DFT results

[r²SCAN] Li2Si [No. 166], neutral V_Li (11-fold site), 24-atom cell: average outward movement of the atoms coordinating the defect site = -0.074 angstrom, maximum host-atom displacement = 0.344 angstrom
[GGA-PBEsol] ordered Mo0.5W0.5O3 [No. 99], neutral V_Mo, 32-atom cell: average outward movement of the atoms coordinating the defect site = -0.397 angstrom, maximum host-atom displacement = 1.690 angstrom
[GGA-PBEsol] scheelite hafnium germanate, neutral Ge_Hf, 24-atom cell: average outward movement of the atoms coordinating the defect site = -0.034 angstrom, maximum host-atom displacement = 0.184 angstrom
[GGA-PBEsol] PdSeS [No. 14], neutral V_S, 24-atom cell: average outward movement of the atoms coordinating the defect site = -0.008 angstrom, maximum host-atom displacement = 0.525 angstrom
[r²SCAN] GaIn4As2Sb3 [No. 8], neutral Ga_Sb (site 3 of 3), 30-atom cell: average outward movement of the atoms coordinating the defect site = -0.168 angstrom, maximum host-atom displacement = 0.195 angstrom
[GGA-PBEsol] Ge5Si7 [No. 156], neutral Ge_Si (site 2 of 7), 36-atom cell: average outward movement of the atoms coordinating the defect site = 0.040 angstrom, maximum host-atom displacement = 0.043 angstrom
[r²SCAN] PdNi7Ge4Si4 [Pm], neutral Pd-on-Ge antisite (next to 6 Ni and 2 Si), 32-atom cell: average outward movement of the atoms coordinating the defect site = 0.078 angstrom, maximum host-atom displacement = 0.224 angstrom
[GGA-PBEsol] C3Si [No. 115], neutral C_Si, under +1% of biaxial strain in the (001) plane, 32-atom cell: average outward movement of the atoms coordinating the defect site = -0.210 angstrom, maximum host-atom displacement = 0.213 angstrom
[GGA-PBEsol] ordered Sn0.5Ge0.5 [No. 186], neutral Sn_Ge, 36-atom cell: average outward movement of the atoms coordinating the defect site = 0.123 angstrom, maximum host-atom displacement = 0.131 angstrom
[GGA-PBEsol] Sc2Y2Si3 [No. 187], neutral V_Y (3-fold site), 28-atom cell: average outward movement of the atoms coordinating the defect site = -0.299 angstrom, maximum host-atom displacement = 0.299 angstrom
[r²SCAN] silver tetrafluoroaurate [No. 140], neutral Ag_Au, 24-atom cell: average outward movement of the atoms coordinating the defect site = 0.030 angstrom, maximum host-atom displacement = 0.035 angstrom
[GGA-PBEsol] B2 CoAl [Pm-3m], neutral Al vacancy, 32-atom cell: average outward movement of the atoms coordinating the defect site = -0.012 angstrom, maximum host-atom displacement = 0.038 angstrom
[PBE+D3(BJ)] MoW3S3Se5 [No. 156], neutral S_Se (site 2 of 5), 36-atom cell: average outward movement of the atoms coordinating the defect site = -0.032 angstrom, maximum host-atom displacement = 0.033 angstrom
[GGA-PBE] molybdenum mononitride [No. 194], neutral V_Mo (site 1 of 2), 32-atom cell: average outward movement of the atoms coordinating the defect site = 0.037 angstrom, maximum host-atom displacement = 0.182 angstrom
[GGA-PBEsol] ordered Cd0.5Hg0.5Te [No. 156], neutral Te_Cd, 36-atom cell: average outward movement of the atoms coordinating the defect site = 0.181 angstrom, maximum host-atom displacement = 0.301 angstrom
[GGA-PBEsol] YSc2InN4 [I-4m2], neutral Y-on-In antisite, 32-atom cell: average outward movement of the atoms coordinating the defect site = -0.007 angstrom, maximum host-atom displacement = 0.030 angstrom
[GGA-PBE] ordered Ta0.25Nb0.75P [No. 6], neutral V_Ta, 32-atom cell: average outward movement of the atoms coordinating the defect site = -0.182 angstrom, maximum host-atom displacement = 0.579 angstrom
[GGA-PBEsol] GaIn5N6 [No. 156], neutral V_N (site 2 of 6), 36-atom cell: average outward movement of the atoms coordinating the defect site = -0.084 angstrom, maximum host-atom displacement = 0.100 angstrom
[GGA-PBE] Al4As2PSb [Pm], neutral As vacancy (site 1 of 2), 32-atom cell: average outward movement of the atoms coordinating the defect site = -0.203 angstrom, maximum host-atom displacement = 0.540 angstrom
[GGA-PBEsol] ordered Ga0.5Al0.5P [No. 115], neutral V_Al, 32-atom cell: average outward movement of the atoms coordinating the defect site = -0.134 angstrom, maximum host-atom displacement = 0.135 angstrom
[r²SCAN] In2Ga2Al3Sb7 [Cm], neutral In-on-Al antisite (site 3 of 3), 42-atom cell: average outward movement of the atoms coordinating the defect site = 0.122 angstrom, maximum host-atom displacement = 0.144 angstrom
[GGA-PBEsol] Ba4Mg2In2Si3Ge [Fmm2], neutral In vacancy, 24-atom cell: average outward movement of the atoms coordinating the defect site = 0.010 angstrom, maximum host-atom displacement = 0.236 angstrom
[GGA-PBEsol] Sr4Au4AsPBi2 [No. 44], neutral V_Bi, 24-atom cell: average outward movement of the atoms coordinating the defect site = -0.994 angstrom, maximum host-atom displacement = 1.007 angstrom
[GGA-PBE] Ni4CoSi10 [No. 71], neutral V_Si (next to 1 Co and 3 Ni), 30-atom cell: average outward movement of the atoms coordinating the defect site = 0.053 angstrom, maximum host-atom displacement = 0.080 angstrom
[r²SCAN] MgZnSe2 [R-3m], neutral Mg vacancy, 28-atom cell: average outward movement of the atoms coordinating the defect site = 0.089 angstrom, maximum host-atom displacement = 0.106 angstrom
[GGA-PBEsol] Zr2PbBaO6 [No. 38], neutral V_O (3-fold site), 30-atom cell: average outward movement of the atoms coordinating the defect site = 0.004 angstrom, maximum host-atom displacement = 0.343 angstrom
[PBE+D3(BJ)] ordered NbS0.5Se1.5 [No. 156], neutral V_Nb (next to 3 S and 3 Se), 24-atom cell: average outward movement of the atoms coordinating the defect site = 0.057 angstrom, maximum host-atom displacement = 0.189 angstrom
[r²SCAN+D3(BJ)] WTaS4 [No. 187], neutral V_S (next to 3 W), 24-atom cell: average outward movement of the atoms coordinating the defect site = -0.032 angstrom, maximum host-atom displacement = 0.036 angstrom
[GGA-PBE] rock-salt PbTe [Fm-3m], neutral Te vacancy, 32-atom cell: average outward movement of the atoms coordinating the defect site = -0.123 angstrom, maximum host-atom displacement = 0.562 angstrom
[r²SCAN] yttrium orthoaluminate [No. 74], neutral V_O (5-fold site), 40-atom cell: average outward movement of the atoms coordinating the defect site = 0.004 angstrom, maximum host-atom displacement = 0.051 angstrom
[GGA-PBEsol] Ga2PSb [P-4m2], neutral Sb vacancy, under +1% of biaxial strain in the (001) plane, 32-atom cell: average outward movement of the atoms coordinating the defect site = -0.477 angstrom, maximum host-atom displacement = 0.679 angstrom
[GGA-PBEsol] Al3CuIrMo3 [No. 156], neutral Ir_Cu, 32-atom cell: average outward movement of the atoms coordinating the defect site = -0.004 angstrom, maximum host-atom displacement = 0.112 angstrom